r²SCAN on r²SCAN+rVV10 geometries gives a surface Hf atom (bonded to 3 O and 3 F, and to F of the adsorbate; 2.7 Å below the adsorbate-free surface's top heavy atom) beside intact adsorbed XeF2 on amorphous HfO2 with 6.7 F per nm² (coverage 0.84 per nm²) (remark: one small patch, and a learned potential made the glass; the surface is metastable, as it has a lower form; at best metastable, as a reacted form is lower) a Bader charge on Hf in the ground state of 2.71 e and an atoms-in-molecules (AIM) charge on Hf with the core vacancy present and its charge counted of 2.89 e. r²SCAN+rVV10 gives one Hf atom on a free-standing 1H-WSe2 sheet missing one complete WSe_6 trigonal prism (where it lands) a Bader charge of Hf of 1.54 e, a Hirshfeld moment on Hf of 0.02 μB, a total spin moment of the cell of 2 μB, a shortest Hf-Se distance of 2.66 angstrom and a shortest Hf-W distance of 3.01 angstrom. r²SCAN on r²SCAN+rVV10 geometries predicts that a Hf atom (in HfI3; bonded to 3 I, and to 4 Si and 3 Co of the surface) of reacted HfI4 (split into HfI3 (on Co and Si) and I (on Co and Si)) on bare CoSi2(111), ending in a Si-Co-Si trilayer (coverage 0.91 per nm²) (remark: other products may be lower) has a Bader charge on Hf in the ground state of 1.79 e, an atoms-in-molecules (AIM) charge on Hf with the core vacancy present and its charge counted of 1.37 e and an adsorbate Bader electron gain in the core-hole state (overstates charge transfer) of 1.25. DFT-r2SCAN gives a Hf atom (bonded to 7 O at 2.02 to 2.55 Å and 1 Cl at 2.63 Å; bonded to the added Cl; 3.1 Å into the amorphous HfO2 from the electrode's outer plane) at Cl on O's site (1.9 Å into the amorphous HfO2 from the electrode's outer plane) in a stack of Ti3AlC(001)/a-HfO2/Ti3AlC(001) stack (remark: one small model of the interface; the stack's own moments are left out) a Bader charge on Hf in the ground state of 2.67 e and an electron gain on the core-hole atom in bands within about 1 eV of the Fermi level of 0.54. r²SCAN on r²SCAN+rVV10 geometries predicts that a Hf atom (in C6H18HfN3; bonded to 3 N, and to 2 Si of the surface) of reacted HfCp(NMe2)3 (split into C6H18HfN3 (on Si and Ti) and C5H5 (on Ti)) on bare C54-TiSi2(001) (coverage 0.64 per nm²) (remark: the thin slab distorts; the surface is metastable, as it has a lower form; other products may be lower) has a Bader charge on Hf in the ground state of 1.98 e, an atoms-in-molecules (AIM) charge on Hf with the core vacancy present and its charge counted of 1.54 e and an adsorbate Bader electron gain in the core-hole state (overstates charge transfer) of 1.27.